Relaxed structures from a DFT study of these cases:
- an O vacancy with added 2 F near the interface of monoclinic HfO2(001) on amorphous SiO2
- an O vacancy near the interface of monoclinic HfO2(001) on amorphous SiO2

They can include metastable forms and reference structures, such as a clean host or a free molecule. Learned potentials proposed many of the starting structures, and made any amorphous part.

A periodic cell (F2Hf50O177Si39, charge +2), relaxed in r2SCAN:
268
Lattice="11.4649 0 0 0.1224 11.5557 0 0 0 26.6217" pbc="T T T"
O 0.5 4.109 0
O 3.805 10.983 0.02
O 10.253 1.917 0.138
O 7.864 8.847 0.066
O 1.191 6.703 0.151
O 6.175 4.216 0.31
O 9.658 5.328 0.494
O 0.616 9.304 0.536
O 5.388 7.111 0.587
O 7.393 0.16 0.707
F 2.852 2.56 0.844
Hf 3.506 6.665 0.77
Hf 0.822 2.127 0.997
Hf 9.994 9.037 0.988
Hf 5.624 11.541 1.089
Hf 7.822 4.471 1.215
Hf 9.097 0.773 1.403
Hf 4.789 3.286 1.443
Hf 0.146 5.529 1.544
Hf 2.46 10.049 1.472
Hf 6.795 7.927 1.605
O 1.297 0.273 1.726
O 8.254 2.656 1.857
O 3.728 4.976 1.891
O 5.897 9.679 1.906
O 10.647 7.347 1.98
O 7.746 6.153 2.412
O 10.151 10.684 2.414
O 5.524 1.495 2.464
O 0.947 3.764 2.496
O 3.304 8.386 2.527
O 10.869 1.712 2.673
O 8.605 8.66 2.688
O 3.977 11.035 2.705
O 6.329 4.025 2.84
O 1.672 6.285 2.8
O 10.316 5.086 3.188
O 8.152 0.546 3.342
O 1.313 9.742 3.271
O 3.639 2.889 3.351
O 5.874 7.54 3.452
Hf 0.367 11.549 3.594
Hf 7.193 2.308 3.729
Hf 2.616 4.624 3.687
Hf 9.515 6.956 3.654
Hf 4.846 9.313 3.72
Hf 3.972 1.07 4.088
Hf 10.921 3.316 4.067
Hf 1.786 7.925 4.092
Hf 8.685 10.274 4.086
Hf 6.318 5.681 4.155
O 1.961 0.778 4.413
O 8.908 3.039 4.498
O 4.337 5.379 4.518
O 11.236 7.567 4.546
O 6.657 10.016 4.458
O 10.58 10.529 5.043
O 5.879 1.295 5.083
O 1.326 3.591 5.099
O 8.226 5.921 5.09
O 3.658 8.216 5.149
O 11.157 1.452 5.304
O 4.356 10.683 5.345
O 6.632 3.756 5.394
O 2.061 6.046 5.406
O 8.95 8.374 5.353
O 10.528 4.386 5.926
O 3.607 1.972 6.003
O 1.393 8.901 5.986
O 8.297 11.253 5.951
O 5.971 6.582 6.061
Hf 1.586 1.713 6.275
Hf 8.525 4.06 6.309
Hf 3.944 6.34 6.345
Hf 10.86 8.612 6.314
Hf 6.288 10.952 6.276
Hf 9.921 0.411 6.671
Hf 5.354 2.735 6.72
Hf 3.129 9.631 6.744
Hf 0.772 5.04 6.75
Hf 7.716 7.344 6.753
O 2.088 11.375 7.027
O 8.986 2.237 7.119
O 4.358 4.507 7.139
O 6.697 9.1 7.092
O 11.319 6.836 7.231
O 6.236 1.032 7.679
O 1.667 3.345 7.716
O 10.904 10.271 7.657
O 8.584 5.66 7.756
O 4.005 7.932 7.78
O 0.104 1.297 7.934
O 4.784 10.518 7.932
O 7.032 3.631 7.99
O 2.445 5.91 8.042
O 9.362 8.201 8.007
O 8.866 0.108 8.513
O 4.366 2.454 8.605
O 11.171 4.699 8.646
O 6.676 7.04 8.711
O 2.1 9.306 8.721
Hf 7.926 1.879 8.884
Hf 3.327 4.163 8.938
Hf 5.679 8.803 8.918
Hf 1.091 11.105 8.865
Hf 10.232 6.508 9.034
Hf 4.725 0.586 9.274
Hf 9.388 9.853 9.301
Hf 0.159 2.868 9.353
Hf 7.111 5.196 9.401
Hf 2.478 7.445 9.406
O 2.707 0.355 9.575
O 7.403 9.605 9.667
O 9.641 2.441 9.89
O 5.067 4.929 9.857
O 0.492 7.165 9.95
O 11.278 10.08 10.24
O 6.61 0.859 10.267
O 2.053 3.094 10.296
O 8.967 5.373 10.376
O 0.46 0.963 10.523
O 7.322 3.311 10.535
O 4.362 7.758 10.456
O 5.178 10.233 10.505
O 2.755 5.568 10.644
O 9.569 7.958 10.702
O 4.333 1.516 11.142
O 8.991 10.991 11.102
O 11.285 3.771 11.314
Hf 2.326 1.141 11.496
O 6.692 6.085 11.545
O 2.081 8.478 11.527
Hf 7.1 10.534 11.544
Hf 9.214 3.66 11.589
Hf 4.709 5.896 11.62
Hf 11.317 8.397 11.678
Hf 6.139 2.22 11.796
Hf 10.609 0.085 11.851
Hf 1.616 4.439 11.97
Hf 4.081 9.443 11.992
O 2.866 10.892 12.068
O 7.374 8.775 12.309
Hf 8.302 7.071 12.397
O 4.942 3.845 12.498
O 1.633 7.448 12.491
O 9.644 1.691 12.841
O 10.89 9.944 12.756
O 7.217 0.707 12.885
O 2.533 2.82 12.887
O 7.62 3.117 13.049
O 0.748 0.671 13.138
O 9.437 5.002 13.054
O 4.159 7.719 13.142
O 5.444 10.562 13.092
O 3.183 5.482 13.197
O 10.399 7.245 13.169
O 0.622 5.303 13.429
Si 3.993 3.05 13.589
O 4.785 1.585 13.67
Si 8.243 1.748 13.682
Si 2.82 6.975 13.675
Si 10.614 5.754 13.884
Si 5.055 0.054 14.315
O 7.986 6.954 14.347
O 1.568 9.87 14.286
Si 0.83 11.343 14.497
O 3.865 3.59 15.055
O 2.242 7.44 15.091
O 3.914 11.024 15.081
O 10.783 11.109 15.079
O 8.186 1.709 15.297
O 6.175 0.217 15.432
O 8.925 9.15 15.438
O 10.522 5.443 15.462
Si 1.554 8.855 15.566
O 1.548 0.474 15.72
Si 8.195 7.713 15.754
O 11.466 8.698 15.941
Si 10.284 9.832 15.976
Si 6.886 1.4 16.281
Si 2.904 11.16 16.342
O 5.97 2.744 16.394
Si 4.598 3.622 16.501
O 6.776 7.902 16.47
O 2.403 9.643 16.708
O 4.793 5.195 16.782
O 9.065 6.926 16.888
Si 10.296 5.895 17.019
O 3.538 3 17.529
O 0.168 6.632 17.54
O 10.071 10.342 17.468
O 3.465 0.361 17.575
O 7.175 0.815 17.749
O 4.566 7.734 17.668
Si 4.187 6.174 17.941
Si 6.075 8.333 17.854
O 6.308 9.921 17.941
O 10.027 4.717 18.131
O 2.604 6.011 18.067
Si 3.107 1.724 18.411
O 1.524 1.714 18.681
Si 1.202 6.394 18.757
Si 7.006 11.117 18.783
Si 10.022 10.6 19.054
O 4.906 5.671 19.291
O 6.603 7.682 19.257
O 10.751 0.371 19.368
O 8.445 10.736 19.434
Si 10.689 4.4 19.62
O 1.346 7.732 19.629
O 4.003 1.785 19.737
O 0.638 5.193 19.674
Si 0.363 1.488 19.799
O 10.721 9.368 19.838
O 10.976 2.845 19.886
O 5.924 11.433 19.93
Si 6.08 6.404 20.118
O 7.312 5.401 20.335
O 1.755 10.163 20.427
Si 0.691 8.933 20.466
Si 4.785 0.81 20.767
O 9.759 4.88 20.854
O 1.127 1.052 21.175
Si 8.305 4.951 21.531
O 3.597 0.004 21.553
O 5.403 6.756 21.563
Si 2.111 11.274 21.568
O 5.776 1.647 21.716
O 0.471 8.504 22.017
O 7.813 3.503 22.126
O 5.321 4.139 22.074
Si 6.326 2.942 22.5
Si 5.017 5.616 22.655
O 8.243 6.113 22.69
O 1.576 10.661 22.988
O 3.516 5.585 23.189
Si 0.646 9.364 23.375
O 10.677 9.833 23.934
O 5.954 5.833 23.96
Si 7.37 6.572 23.984
O 6.248 2.53 24.079
O 1.561 4.435 24.217
O 7.117 8.162 24.181
F 3.741 9.695 24.207
O 10.001 0.749 24.334
O 4.409 0.613 24.377
O 10.747 3.162 24.449
Si 3.114 4.699 24.495
O 8.219 10.46 24.512
O 3.83 3.241 24.641
O 1.226 8.425 24.564
O 10.778 5.687 24.742
Si 9.759 10.813 24.803
Si 4.919 2.083 24.908
Si 0.196 4.365 25.011
Si 4.408 10.754 25.133
Si 10.873 1.758 25.217
Si 7.285 9.376 25.234
O 8.15 6.075 25.321
O 5.88 10.167 25.573
O 0.921 1.463 25.694
O 3.441 5.538 25.817
Si 9.696 6.282 25.762
O 10.123 7.798 26.017
Si 1.312 8.198 26.148
O 9.938 10.769 26.431
O 5.158 1.81 26.51
O 2.862 8.541 26.603

A periodic cell (F2Hf50O177Si39), relaxed in r2SCAN:
268
Lattice="11.4649 0 0 0.1224 11.5557 0 0 0 26.6217" pbc="T T T"
O 10.723 1.634 0.061
O 0.496 4.047 0.128
O 2.835 8.574 0.088
O 7.896 8.802 0.101
O 1.123 6.693 0.159
O 6.162 4.105 0.281
O 0.552 9.289 0.495
O 7.398 0.298 0.637
O 9.664 5.303 0.588
Hf 5.625 11.438 0.723
O 5.394 6.948 0.913
Hf 9.967 9.009 0.938
Hf 3.465 6.738 1.012
Hf 7.775 4.511 1.211
Hf 9.136 0.8 1.346
Hf 0.86 2.243 1.325
Hf 4.832 3.246 1.515
Hf 2.384 10.1 1.511
Hf 0.142 5.591 1.614
O 1.124 0.262 1.72
F 2.924 2.135 1.67
O 8.374 2.712 1.741
Hf 6.816 7.978 1.69
O 3.56 4.811 1.766
O 5.878 9.733 1.875
O 10.635 7.367 1.987
O 5.543 1.471 2.411
O 10.135 10.708 2.35
O 7.773 6.184 2.464
O 0.962 3.812 2.628
O 3.318 8.407 2.568
O 3.907 11.043 2.63
O 10.838 1.792 2.717
O 8.624 8.695 2.705
O 6.378 4.058 2.808
O 1.76 6.333 2.758
O 8.205 0.604 3.267
O 10.366 5.151 3.27
O 1.282 9.768 3.282
Hf 0.217 0.014 3.628
O 5.985 7.668 3.567
Hf 7.173 2.305 3.702
O 3.931 3.082 3.655
Hf 9.51 7.005 3.706
Hf 4.854 9.399 3.711
Hf 2.671 4.647 3.763
Hf 3.989 1.102 4.023
Hf 1.808 7.958 4.125
Hf 8.681 10.328 4.074
Hf 10.888 3.378 4.184
Hf 6.351 5.737 4.183
O 1.946 0.901 4.318
O 4.342 5.617 4.411
O 6.668 10.115 4.423
O 8.88 3.076 4.496
O 11.254 7.59 4.541
O 10.565 10.569 5.02
O 5.912 1.335 5.054
O 1.351 3.651 5.149
O 8.256 5.962 5.127
O 3.676 8.296 5.158
O 11.162 1.481 5.321
O 4.366 10.775 5.282
O 6.614 3.817 5.372
O 2.076 6.096 5.399
O 8.967 8.419 5.36
O 1.383 8.966 5.925
O 8.3 11.314 5.92
O 3.619 1.905 6.012
O 10.522 4.389 5.984
O 5.992 6.577 6.093
Hf 1.607 1.756 6.29
Hf 8.49 4.084 6.347
Hf 10.872 8.635 6.33
Hf 6.292 11.001 6.272
Hf 3.956 6.403 6.367
Hf 9.919 0.437 6.697
Hf 5.325 2.767 6.699
Hf 3.124 9.683 6.728
Hf 0.799 5.081 6.803
Hf 7.73 7.378 6.792
O 2.085 11.428 6.985
O 8.974 2.253 7.114
O 4.319 4.529 7.063
O 6.72 9.146 7.073
O 11.322 6.87 7.223
O 10.89 10.292 7.629
O 6.234 1.067 7.656
O 1.673 3.357 7.729
O 8.596 5.672 7.775
O 4.025 7.981 7.761
O 0.109 1.312 7.942
O 4.786 10.553 7.896
O 7.026 3.655 7.979
O 2.46 5.945 8.034
O 9.367 8.213 8.031
O 8.848 0.106 8.517
O 2.035 9.324 8.506
O 4.346 2.487 8.569
O 11.183 4.729 8.635
O 6.699 7.07 8.694
Hf 7.919 1.894 8.891
Hf 5.68 8.832 8.924
Hf 1.094 11.126 8.862
Hf 3.333 4.227 8.968
Hf 10.241 6.531 9.072
Hf 4.721 0.622 9.268
Hf 9.394 9.855 9.348
Hf 0.177 2.907 9.376
Hf 7.118 5.229 9.43
Hf 2.507 7.574 9.45
O 2.713 0.304 9.62
O 7.404 9.563 9.71
O 5.105 4.941 9.828
O 9.647 2.461 9.856
O 0.541 7.123 9.911
O 6.609 0.851 10.244
O 11.273 10.143 10.191
O 2.045 3.193 10.306
O 8.981 5.39 10.402
O 4.445 7.756 10.387
O 0.471 1.005 10.543
O 7.336 3.31 10.525
O 5.141 10.251 10.489
O 2.84 5.615 10.634
O 9.701 7.921 10.736
O 4.331 1.608 11.073
O 2.119 8.84 11.109
O 8.982 10.96 11.137
O 11.266 3.872 11.266
Hf 2.328 1.222 11.518
O 6.728 6.121 11.522
Hf 9.223 3.634 11.585
Hf 4.72 5.934 11.621
Hf 7.069 10.469 11.592
Hf 0.123 8.246 11.714
Hf 6.143 2.2 11.785
Hf 10.769 11.54 11.829
Hf 3.87 9.467 11.886
Hf 1.566 4.598 12.037
O 3.016 11.139 12.317
Hf 8.419 7.035 12.391
O 7.529 8.765 12.366
O 5.014 3.86 12.465
O 1.47 6.872 12.569
O 11.017 9.835 12.7
O 9.65 1.658 12.786
O 7.218 0.668 12.869
O 2.55 2.891 12.851
O 7.617 3.073 13.042
O 4.015 7.716 12.999
O 9.361 4.938 13.091
O 5.451 10.511 13.073
O 0.705 0.659 13.154
O 10.491 7.072 13.197
O 3.301 5.395 13.269
Si 4.012 3.112 13.537
O 4.793 1.604 13.608
Si 8.26 1.703 13.636
Si 2.725 6.885 13.589
O 0.489 4.784 13.669
Si 10.593 5.574 13.953
Si 5.031 0.049 14.233
O 1.601 9.816 14.265
O 8.061 6.923 14.37
Si 0.83 11.283 14.466
O 3.922 3.545 15.047
O 10.777 11.016 15.03
O 2.299 7.394 15.069
O 3.915 11.062 15.077
O 8.211 1.665 15.26
O 6.151 0.215 15.373
O 10.384 5.344 15.549
Si 1.604 8.788 15.535
O 8.94 9.108 15.547
O 1.504 0.394 15.736
Si 8.22 7.652 15.784
O 11.517 8.636 15.949
Si 10.337 9.77 15.985
Si 6.903 1.355 16.221
Si 2.898 11.113 16.317
O 6.002 2.701 16.432
Si 4.618 3.56 16.491
O 6.769 7.812 16.459
O 2.451 9.58 16.682
O 4.813 5.124 16.83
O 9.054 6.902 16.988
Si 10.25 5.824 17.088
O 3.52 2.937 17.488
O 10.22 10.345 17.473
O 3.412 0.294 17.595
O 0.176 6.506 17.556
O 7.232 0.739 17.676
O 4.565 7.667 17.698
Si 6.076 8.277 17.827
O 6.305 9.867 17.891
Si 4.207 6.103 17.976
O 2.627 5.91 18.149
O 9.981 4.683 18.259
Si 3.082 1.679 18.384
O 1.506 1.701 18.715
Si 7.04 11.059 18.704
Si 1.204 6.309 18.78
Si 10.061 10.559 19.049
O 6.634 7.668 19.243
O 4.964 5.633 19.324
O 8.468 10.654 19.369
O 10.744 0.339 19.453
O 1.346 7.67 19.617
O 3.999 1.75 19.699
Si 10.675 4.356 19.726
O 0.623 5.154 19.753
Si 0.379 1.443 19.856
O 10.735 9.322 19.853
O 5.973 11.41 19.856
O 10.997 2.803 20.002
Si 6.127 6.409 20.127
O 7.371 5.435 20.407
O 1.786 10.095 20.378
Si 0.709 8.875 20.454
Si 4.826 0.777 20.684
O 9.765 4.807 20.996
O 1.182 0.958 21.204
Si 2.202 11.177 21.522
O 3.801 11.481 21.48
O 5.807 1.661 21.599
Si 8.301 4.967 21.644
O 5.45 6.779 21.566
O 5.168 4.135 22.024
O 0.501 8.454 22.011
O 7.702 3.552 22.232
Si 6.199 2.956 22.46
Si 4.989 5.635 22.62
O 8.26 6.123 22.813
O 1.784 10.493 22.947
O 3.498 5.799 23.154
Si 0.705 9.318 23.366
O 5.95 5.694 23.927
O 10.737 9.877 23.853
O 5.988 2.455 24
Si 7.312 6.514 24.094
O 9.844 0.733 24.325
O 6.956 8.066 24.338
O 3.58 1.178 24.352
O 1.578 4.809 24.415
O 8.183 10.282 24.424
O 11.387 2.832 24.451
Si 3.133 5.133 24.596
O 1.261 8.4 24.578
Si 9.685 10.734 24.725
O 10.551 5.299 24.786
Si 4.662 2.321 24.907
O 3.9 3.728 24.877
O 0.94 0.401 25.001
Si 11.087 1.398 25.089
Si 0.277 4.262 25.122
Si 7.18 9.361 25.309
Si 2.489 0.655 25.42
O 8.066 5.977 25.444
O 3.487 6.103 25.786
Si 9.65 6.16 25.807
O 5.89 10.209 25.758
O 10.113 7.677 25.96
F 2.099 2.119 26.136
Si 1.33 8.187 26.173
O 9.876 10.704 26.346
O 4.938 1.821 26.444
O 3.238 11.249 26.529

A periodic cell (F2Hf50O177Si39), relaxed in r2SCAN:
268
Lattice="11.4649 0 0 0.1224 11.5557 0 0 0 26.6217" pbc="T T T"
O 0.487 4.125 -0.001
O 3.81 11.001 0.015
O 10.251 1.925 0.138
O 1.179 6.718 0.144
O 7.854 8.858 0.062
O 6.183 4.226 0.316
O 9.647 5.34 0.489
O 0.606 9.321 0.521
O 5.373 7.138 0.584
O 7.389 0.181 0.69
F 2.844 2.594 0.828
Hf 3.493 6.695 0.804
Hf 0.817 2.143 1.011
Hf 9.99 9.047 0.999
Hf 5.501 0 1.099
Hf 7.821 4.481 1.238
Hf 9.089 0.786 1.412
Hf 4.788 3.302 1.458
Hf 2.454 10.068 1.472
Hf 0.14 5.541 1.553
Hf 6.787 7.933 1.616
O 1.303 0.296 1.714
O 8.26 2.667 1.862
O 3.748 4.998 1.894
O 5.907 9.698 1.903
O 10.642 7.358 1.972
O 7.741 6.169 2.414
O 10.145 10.695 2.399
O 5.526 1.508 2.464
O 0.942 3.774 2.491
O 3.306 8.397 2.505
O 10.868 1.72 2.673
O 8.602 8.669 2.687
O 3.976 11.047 2.693
O 6.332 4.033 2.85
O 1.687 6.293 2.773
O 10.309 5.098 3.18
O 1.305 9.757 3.232
O 8.14 0.555 3.33
O 3.633 2.904 3.328
O 5.859 7.549 3.441
Hf 0.247 0.013 3.607
Hf 2.62 4.642 3.701
Hf 9.512 6.971 3.673
Hf 4.85 9.336 3.728
Hf 7.195 2.323 3.754
Hf 3.973 1.088 4.098
Hf 10.922 3.333 4.087
Hf 1.787 7.944 4.084
Hf 8.682 10.288 4.098
Hf 6.315 5.696 4.181
O 1.962 0.789 4.402
O 8.913 3.043 4.504
O 4.338 5.375 4.53
O 11.239 7.567 4.529
O 6.659 10.012 4.46
O 10.576 10.561 5.019
O 5.883 1.317 5.081
O 1.332 3.621 5.088
O 8.231 5.938 5.089
O 3.657 8.241 5.127
O 11.166 1.472 5.308
O 4.372 10.72 5.323
O 6.644 3.777 5.404
O 2.066 6.079 5.393
O 8.967 8.391 5.354
O 10.533 4.4 5.916
O 1.378 8.97 5.89
O 8.295 11.276 5.937
O 3.606 2.023 5.966
O 5.969 6.615 6.049
Hf 1.588 1.74 6.293
Hf 8.533 4.064 6.341
Hf 10.871 8.623 6.323
Hf 6.286 10.961 6.296
Hf 3.935 6.353 6.377
Hf 9.921 0.417 6.691
Hf 5.348 2.755 6.746
Hf 3.112 9.651 6.727
Hf 0.783 5.066 6.774
Hf 7.72 7.353 6.779
O 2.136 11.438 7.026
O 8.989 2.239 7.124
O 6.73 9.125 7.1
O 4.394 4.54 7.158
O 11.33 6.862 7.219
O 10.896 10.278 7.625
O 6.231 1.043 7.675
O 1.665 3.356 7.709
O 8.594 5.661 7.753
O 4.015 7.965 7.755
O 0.111 1.296 7.938
O 4.789 10.526 7.919
O 7.041 3.627 8.004
O 2.458 5.921 8.035
O 9.364 8.198 8.024
O 8.851 0.087 8.516
O 2.01 9.297 8.493
O 4.311 2.444 8.568
O 11.156 4.706 8.606
O 6.682 7.035 8.68
Hf 7.928 1.872 8.908
Hf 5.678 8.808 8.936
Hf 1.098 11.112 8.87
Hf 3.334 4.215 8.982
Hf 10.238 6.519 9.062
Hf 4.718 0.596 9.29
Hf 9.388 9.835 9.349
Hf 0.171 2.9 9.371
Hf 7.11 5.207 9.435
Hf 2.503 7.559 9.448
O 2.715 0.259 9.657
O 7.4 9.543 9.722
O 9.651 2.44 9.87
O 5.105 4.896 9.87
O 0.537 7.101 9.911
O 11.268 10.127 10.194
O 6.605 0.841 10.261
O 2.034 3.177 10.305
O 8.974 5.375 10.387
O 4.439 7.735 10.387
O 0.468 0.992 10.54
O 7.343 3.294 10.544
O 5.143 10.235 10.507
O 2.837 5.604 10.64
O 9.694 7.917 10.724
O 4.328 1.608 11.084
O 2.117 8.842 11.099
O 8.978 10.957 11.136
O 11.262 3.876 11.256
Hf 2.321 1.212 11.529
O 6.723 6.119 11.525
Hf 9.221 3.628 11.593
Hf 4.716 5.923 11.638
Hf 7.066 10.468 11.602
Hf 0.116 8.252 11.702
Hf 6.139 2.198 11.803
Hf 10.762 11.538 11.83
Hf 3.86 9.468 11.896
Hf 1.562 4.593 12.038
O 3.022 11.139 12.347
Hf 8.408 7.036 12.39
O 7.528 8.768 12.373
O 5.011 3.857 12.499
O 1.462 6.883 12.571
O 11.018 9.836 12.703
O 9.647 1.657 12.796
O 7.218 0.667 12.883
O 2.546 2.891 12.852
O 4.007 7.721 13.007
O 0.706 0.674 13.147
O 7.617 3.072 13.061
O 9.353 4.95 13.085
O 5.454 10.509 13.09
O 10.479 7.086 13.182
O 3.287 5.402 13.283
O 4.784 1.596 13.621
Si 4.001 3.101 13.556
Si 2.712 6.895 13.596
Si 8.259 1.702 13.654
O 0.477 4.788 13.659
Si 10.588 5.593 13.937
Si 5.03 0.044 14.251
O 1.6 9.846 14.273
O 8.03 6.933 14.365
Si 0.837 11.314 14.472
O 10.78 11.055 15.032
O 3.884 3.522 15.069
O 2.285 7.422 15.071
O 3.921 11.049 15.102
O 8.213 1.661 15.278
O 6.147 0.23 15.392
O 10.389 5.399 15.533
Si 1.592 8.817 15.54
O 8.933 9.136 15.485
O 1.518 0.431 15.732
Si 8.198 7.694 15.761
O 11.5 8.67 15.937
Si 10.317 9.799 15.964
Si 6.895 1.375 16.236
Si 2.896 11.137 16.334
O 6.014 2.741 16.412
Si 4.623 3.588 16.492
O 6.76 7.889 16.455
O 2.422 9.612 16.7
O 4.798 5.165 16.788
O 9.03 6.949 16.967
Si 10.238 5.886 17.064
O 3.571 2.975 17.54
O 10.147 10.35 17.456
O 3.418 0.329 17.604
O 0.139 6.595 17.559
O 7.185 0.778 17.709
O 4.554 7.704 17.675
Si 6.063 8.309 17.837
Si 4.179 6.142 17.933
O 6.285 9.898 17.949
O 2.594 5.979 18.078
O 9.98 4.719 18.201
Si 3.099 1.71 18.408
O 1.514 1.752 18.689
Si 1.191 6.371 18.757
Si 7.012 11.101 18.751
Si 10.041 10.596 19.033
O 6.597 7.66 19.245
O 4.897 5.647 19.294
O 10.752 0.372 19.388
O 8.457 10.712 19.395
O 1.343 7.714 19.626
O 3.986 1.765 19.746
Si 10.678 4.396 19.661
O 0.631 5.183 19.701
Si 0.365 1.492 19.808
O 10.728 9.367 19.839
O 10.968 2.84 19.934
O 5.954 11.445 19.919
Si 6.072 6.389 20.109
O 7.309 5.393 20.342
O 1.769 10.146 20.419
Si 0.697 8.922 20.457
Si 4.795 0.799 20.756
O 9.761 4.877 20.908
O 1.15 1.04 21.17
Si 8.294 4.957 21.549
O 3.741 11.528 21.546
O 5.395 6.751 21.555
Si 2.129 11.258 21.557
O 5.771 1.648 21.715
O 0.475 8.5 22.011
O 7.795 3.511 22.144
O 5.299 4.14 22.076
Si 6.306 2.945 22.505
Si 5.005 5.62 22.655
O 8.226 6.131 22.693
O 1.587 10.653 22.976
O 3.506 5.603 23.194
Si 0.647 9.364 23.368
O 10.68 9.849 23.913
O 5.944 5.838 23.957
Si 7.355 6.588 23.991
O 6.229 2.539 24.082
O 1.55 4.463 24.221
O 7.096 8.177 24.177
F 3.743 9.717 24.201
O 10.004 0.759 24.332
O 4.39 0.637 24.374
O 10.746 3.169 24.447
Si 3.102 4.73 24.513
O 8.224 10.459 24.496
O 3.82 3.269 24.646
O 1.219 8.426 24.557
O 10.757 5.694 24.736
Si 9.762 10.819 24.799
Si 4.899 2.103 24.919
Si 0.183 4.379 25.016
Si 4.407 10.775 25.132
Si 10.874 1.767 25.223
Si 7.282 9.389 25.235
O 8.14 6.094 25.319
O 5.882 10.191 25.552
O 0.923 1.478 25.692
O 3.428 5.572 25.828
Si 9.685 6.298 25.765
O 10.111 7.815 26.007
Si 1.306 8.211 26.146
O 9.936 10.772 26.42
O 5.146 1.827 26.512
O 2.853 8.562 26.591
